Calculated properties

With LDA+SOC, we obtain for Ba5Ga6 (space group P-6m2) (on the lattice of Ba5Al6) a D(E) averaged from about 0.4 eV below to about 0.4 eV above EF of 0.644 states/eV per atom.
With DFT (PBEsol), we obtain for Ba₃Fe₂O₉Pb (space group P-3m1, #164) a D(E) averaged from about 0.4 eV below to about 0.4 eV above EF of 0.292 states/eV per atom, a spin polarization near the Fermi level of -29.62 % and a largest local magnetic moment (spin contribution) of 2.995 Bohr magnetons.
With DFT (PBEsol), we obtain for AuNi₈RhV₂ (space group P-4m2, #115) a D(E) averaged from about 0.4 eV below to about 0.4 eV above EF of 1.087 states/eV per atom.
Calculations on Ca3SnGe5P6 (space group Cm) with MS0 yield a D(E) averaged from about 0.4 eV below to about 0.4 eV above EF of 0.090 states/eV per atom.
With DFT (LDA), we obtain for AgAuAl (space group Cmmm) a D(E) averaged from about 0.4 eV below to about 0.4 eV above EF of 0.243 states/eV per atom.
Calculations on ZrPtNi3Pd (space group R3m) with DFT (r2SCAN) yield a D(E) averaged from about 0.4 eV below to about 0.4 eV above EF of 0.933 states/eV per atom.
With r2SCAN+rVV10, we obtain for Hf₄Se₈SnTe₂ (space group P3m1, #156) a D(E) averaged from about 0.4 eV below to about 0.4 eV above EF of 0.122 states/eV per atom.
With DFT (PBEsol), we obtain for CoNiPt2 (space group Pmmm) (Pmmm order with 50% unlike pairs) a D(E) averaged from about 0.4 eV below to about 0.4 eV above EF of 1.294 states/eV per atom, a spin polarization near the Fermi level of -37.59 %, a largest local magnetic moment (spin contribution) of 1.891 Bohr magnetons and a relative energy vs. the Pmmm ordering with 17% heteroatomic pairs of -7.813 meV atom⁻¹.
Calculations on Mn₃Nb₂Rh (space group P6₃/mmc, #194) with r2SCAN-L yield a D(E) averaged from about 0.4 eV below to about 0.4 eV above EF of 1.089 states/eV per atom.
Calculations on FeNi₉Zn₂ (space group P4/mmm, #123) with MGGAC yield a D(E) averaged from about 0.4 eV below to about 0.4 eV above EF of 0.657 states/eV per atom, a spin polarization near the Fermi level of -50.80 % and a largest local magnetic moment (spin contribution) of 3.197 Bohr magnetons.
With vdW-DF3-opt2, we obtain for S₇Sn₅ (space group P-3m1, #164) ((0001) plane strained biaxially by +1.6%) a D(E) averaged from about 0.4 eV below to about 0.4 eV above EF of 0.396 states/eV per atom.
With BEEF-vdW, we obtain for CoFeMnPt (space group Imm2, #44) a D(E) averaged from about 0.4 eV below to about 0.4 eV above EF of 1.265 states/eV per atom and a largest local magnetic moment (spin contribution) of 2.724 Bohr magnetons.